crystal, case, method, remark, result
"AlHMe2 adsorbed on Ru(0001), with a full layer of H in fcc hollows", molecularly adsorbed at 0.99 per nm², r2SCAN+rVV10, a bond of the surface opens, Bader net charge on the adsorbed molecule or its fragments 0.40 e; ΔΦ -0.08 eV
CH2NH2_ads on molybdenum (111), -, rev-vdW-DF2, -, net adsorbate charge (Bader partitioning of the electron density) -0.47 e; ΔΦ (after minus before adsorption) at one adsorbate per 1.2 nm² -0.51 eV; harmonic ν_max of the adsorbate 3338 cm⁻¹